Calculated properties

a Pca2_1 Hf0.5Zr0.5O2 (001) slab in vacuum (6 cation layers) (polar axis c, Hf and Zr in alternate planes, with 2 H2O taken up on each face per 26 Å² cell, faces named by its polarization as cut) was studied in HSE06 on r²SCAN+rVV10 geometries (remark: not checked against measurements; the film left that phase as it relaxed, and what it became depends on the search), where its surface excess energy per unit area relative to the parent crystal and gaseous H2O at 0 K, averaged over both sides equals -0.128 J/m2 and its excess energy over the bulk monoclinic (P21/c) polymorph and free H2O molecules at 0 K equals 32.0 meV per cation.

Within r²SCAN on r²SCAN+rVV10 geometries, an unsupported (100) nanosheet comprising 8 cationic layers of t-HfO2 (P42/nmc) (indexed on a 3.6 × 3.6 × 5.2 Å cell, at -1.5% biaxial strain, bare) (remark: not checked against measurements; the film left that phase as it relaxed, and what it became depends on the search) is found to have a (E_slab − N·E_bulk)/(2A), with E_bulk at the same strain as the slab of 1.343 J/m2, an energy relative to the unstrained bulk monoclinic (P21/c) phase of 543.6 meV per cation and an absolute difference in E_vac between the top and bottom surfaces of 0.00 eV.

Within r²SCAN+rVV10, a Pca2_1 ZrO2 (001) slab in vacuum (6 cation layers) (polar axis c, in-plane lattice relaxed, with areas as cut, bare, faces named by its polarization as cut) (remark: not checked against measurements; the film left that phase as it relaxed, and what it became depends on the search) is found to have a surface excess energy per unit area relative to the parent crystal, averaged over both sides of 1.221 J/m2, an energy above the bulk monoclinic (P21/c) polymorph of 373.9 meV per cation and a vacuum level difference between the polar faces (positive minus negative) of 0.01 eV.